First-principles data

Compound  Symmetry  Case  Functional  Remark  Result
GaN(0001), with OH on three in four of the top Ga atoms and H2O on the rest  -  C atom (in C5HF6O2, which has no bond to the surface; bonded to H and 2 C) of reacted hexafluoroacetylacetone (enol) (split into C5HF6O2 (with no bond to the surface) and H (on O)), coverage 0.95 per nm²  r²SCAN+rVV10  the slab has an unscreened polarization field; the surface is metastable, as it has a lower form; other products may be lower  bond distance R(C–H) 1.08 Å; shortest C–C bond length 1.39 Å; d$_{max}$(C–C) 1.41 Å; z coordinate relative to the highest non-hydrogen atom of the slab without adsorbate 3.4 Å
monoclinic hafnium oxide  P2$_{1}$/c, #14  ($\mathrm{Si_{Hf}}$–$\mathrm{W_{Hf}}$) defect complex, charge +1, spin 1/2, about C1 symmetry, nucleus: Si with 4 O at 1.64 to 1.71 Å, part of the defect, 3.82 Å from the atom with the most spin  DD-PBE0 on HSE06 geometries  the isotropic part lacks core polarization  isotropic hyperfine constant a(²⁹Si) -0.54 MHz; anisotropic part b of the silicon-29 hyperfine interaction (where A∥ = a + 2b) -0.29 MHz
Zn_2 on F-terminated TiN(111), F filling every site of the next N layer  -  minimum-energy configuration found, non-reacted with the surface  GGA-PBEsol  the same calculation in r2SCAN+rVV10 missed its lab check; an idealized termination  −E$_{form}$ per atom of the adsorbed cluster, relative to isolated adatoms (positive = stable) 0.07 eV; detachment energy of one atom to an isolated adatom 0.13 eV; E$_{form}$ per atom (vs. bulk metal) 1.50 eV; per-atom atomization energy of the supported cluster, to free atoms and the bare surface 0.09 eV
O dangling bond singly back-bonded to Si near the interface of SiO$_{2}$ on an Si(111) substrate  -  within non-crystalline SiO$_{2}$, 4.2 Å from interface no. 1  HSE  one site in one model; the defect moves or rebonds away from this site; its rebonding leaves an atom further out short of a bond  spin-only total magnetic moment of the supercell, charge state 0 1 μB; distance from the O atom to its nearest bonded neighbor, Si, in the 0 charge state 1.628 Å; q$_{IAO}$(O), charge state 0 -0.92 e; peak single-atom spin from Hirshfeld population analysis, on Si, in the 0 charge state 0.56 μB
indium zinc oxide (amorphous, 1 In per 5 Zn)  -  Zn atom (neighbours O at 1.87, 2.00 and 2.01 Å; nearest metal In at 2.86 Å; 2.04 Å from the defect) at an O vacancy with one H 3.3 Å away (charge 0; as H on metal; the missing O was bonded to 4 Zn; the metals nearest to the vacant site are In at 1.8 Å, Zn at 2.0 Å, Zn at 2.1 Å, In at 2.5 Å and Zn at 3.4 Å)  LAK on r²SCAN geometries  not checked against measurements; a learned potential made the glass; it may ionize in a larger cell; the isotropic part lacks core polarization; this form is never the stable one in HSE06  isotropic value of the ⁶⁷Zn hyperfine A tensor 207 MHz; smallest-magnitude principal component of the zinc-67 hyperfine interaction 197 MHz; intermediate-magnitude ⁶⁷Zn A-tensor principal component 198 MHz; ⁶⁷Zn hyperfine tensor eigenvalue of greatest magnitude 227 MHz
tetragonal strontium titanate  -  $\mathrm{Pt_{Ti}}$ center, M$_{tot}$ = 0 μ_B at q = 0, M$_{tot}$ = 1 μ_B at q = -1  DD-r²SCAN  depends on the cell's size; may include a distortion of the host itself; such values missed their lab check  energy released on relaxing charge state 0 from the equilibrium geometry of charge state -1 to its own 1.44 eV; Huang–Rhys S of the final charge state 0 after a vertical transition at the geometry of charge state -1 39; accepting-mode phonon energy ħΩ for charge state 0, along the 0/-1 configuration coordinate 32 meV; accepting-mode phonon energy ħΩ for charge state -1, along the 0/-1 configuration coordinate 30 meV; emission linewidth at 0 K for hole capture by the -1 charge state 0.58 eV
hydroxylated (-111) surface of monoclinic ZrO$_{2}$, with 4.5 bridging OH per square nanometre  -  ordered monolayer of the silanetriol C6H8O3Si (O-H* + R-Si(OH)3 → O-Si(OH)2R* + H2O, R = phenyl), 2.25 × 10¹⁴ molecules/cm², 1 per cell  rev-vdW-DF2  the silanes aren't cross-linked; protons moved, so the layer isn't quite the equation's product; includes a rearrangement of the surface  avg. no. of bonds to substrate 3 per molecule; d(Si_mol–O_surf) 1.66 Å; mean d(O_mol–Zr_surf) 2.54 Å
CH3OH adsorbed on Rh(211) precovered with 2.8 CH2CHCH2 per nm²  -  1.07 nm² cell  optB88-vdW//rev-vdW-DF2  the same calculation in rev-vdW-DF2 missed its lab check on clean surfaces  E$_{ad}$ (negative = bound) -0.69 eV; ΔE$_{ads}$ relative to the clean surface (positive = weaker adsorption) 0.16 eV
clean (0001) surface of β-Si$_{3}$N$_{4}$  -  surface Si atom (bonded to 3 N, and to C of the adsorbate; 0.2 Å below the adsorbate-free surface's top heavy atom; one of 2 alike) beside reacted Pt(MeCp)Me3 (split into C9H15Pt (on N and Si) and H (on N)), surface coverage 0.67 nm⁻²  r²SCAN ΔSCF on r²SCAN+rVV10 geometries  its lab check passed, but had no case like this; the surface is metastable, as it has a lower form; other products may be lower  Si 2p3/2 core-level binding energy (CLBE, from the surface's pre-adsorption vacuum level, aligned to one measured peak) 107.10 eV; Si 2p3/2 BE shift from the substrate signal 0.29 eV; initial-state Si 2p3/2 chemical shift referenced to the substrate signal 0.24 eV; final-state (screening) contribution to the Si 2p3/2 binding energy shift from the substrate line 0.05 eV
Ge(110), with one H on each top Ge atom  -  etch step (*Ge)(*GeH)2Ge• + FNO(g) → (*Ge)(*GeH)2GeF + NO(g) (the dangling bond taking F from FNO), 1.36 nm² cell  HSE06-D3(BJ)//r²SCAN+rVV10  not checked against measurements  energy of reaction for infinitely separated reactants and products -2.10 eV; E(adsorbed products) − E(separated reactants) -2.22 eV; E$_{des}$ of the gaseous product 0.12 eV
Mg and Mo co-doped wurtzite AlN (6.25% and 2.08% of cation sites, respectively)  -  zero pressure, single Al$_{44}$Mg$_{3}$MoN$_{48}$ SQS realization, uniform (no nucleation or domain walls) switching through the layered hexagonal structure  HSE06 on r²SCAN+rVV10 geometries  not checked against measurements  energy barrier for polarization reversal 178.5 meV per formula unit
a-SiO$_{2}$ with an areal Si-CH$_{3}$ density of 4.1 per nm²  -  one impact of a neutral 25 eV Ar atom, incident at 0° to the surface normal, trajectory 1.54 Å and 1.40 Å from two O atoms at 3.2 Å and 5.8 Å below the top respectively, 0 K slab, depth zero at the host's highest atom and increasing inward  r²SCAN molecular dynamics  one trajectory, not a mean; a learned potential made the glass  nearest-neighbor distance of the projectile at t = 1.2 fs 3.03 Å; nearest-neighbor distance of the projectile at t = 7.1 fs 2.83 Å; nearest-neighbor distance of the projectile at t = 13 fs 2.78 Å; nearest-neighbor distance of the projectile at t = 18.9 fs 2.87 Å; nearest-neighbor distance of the projectile at t = 24.8 fs 3.10 Å; nearest-neighbor distance of the projectile at t = 30.7 fs 2.69 Å
amorphous In-Ga-Zn-O (In:Ga:Zn = 2:1:2)  -  Zn atom (bonded to 3 O; to 4 O without the defect; 2.49 Å from the defect) at an O vacancy with one H 2.2 Å away (charge -1; as H on metal; the missing O was bonded to 1 In and 3 Zn; the metals nearest to the vacant site are Zn at 1.5 Å, In at 1.9 Å, Zn at 2.4 Å, Zn at 2.5 Å and Zn at 3.7 Å)  LAK on r²SCAN geometries  such values missed their lab check; a learned potential made the glass; metals trap two of the electrons, and in HSE06 such forms are almost never as stable as charge +1  C_Q (e²qQ/h) of ⁶⁷Zn 46.6 MHz
outward C diffusion at NiAl(100) (Al-terminated)  -  θ_C = 1.5 nm⁻², IS: lowest subsurface minimum at depth ≤ 2.15 Å, FS: lowest on-surface minimum  RPBE on rescaled rev-vdW-DF2 geometries  not checked against measurements; a host atom moved far off its site; metastable, as a structure with a displaced host atom lies lower; a lower minimum on the inner side makes the barrier from there higher; the saddle leads to a state with a displaced host atom; not the effective barrier, as the route passes a lower minimum that would trap the atom  energy of the saddle point relative to the starting site, without zero-point energy 0.00 eV
amorphous In-Ga-Zn oxide (In:Ga:Zn = 5:1:6)  -  Zn atom (bonded to 4 O at 1.91 to 2.13 Å), defect-free, quenched sample 7  r²SCAN with semicore states  such values missed their lab check; a learned potential made the glass  C_Q (e²qQ/h) of ⁶⁷Zn 19.2 MHz
anatase TiO$_{2}$ co-doped with 1 Al substituting for Ti and 1 interstitial H per 16 formula units  -  most stable configuration found, fully relaxed cell, P1 symmetry, ideal anatase axes with a ≤ b  r²SCAN+rVV10  this method missed its lab check  fractional soft-mode contribution to ε$_{ion}$ along a 0.10